Computed values

Within LAK on r²SCAN geometries, an O atom (bonded to 1 In, 2 Ga and 2 Zn; 3.25 Å from the defect) at interstitial H (charge +1; as a hydroxyl; nearest metals Zn at 2.3 Å, In at 2.5 Å, Zn at 2.6 Å, Ga at 2.6 Å and Zn at 2.8 Å) in a-InGaZnO4 (remark: such values missed their lab check; a learned potential made the glass) is found to have a ¹⁷O QCC (C_Q) of 2.20 MHz.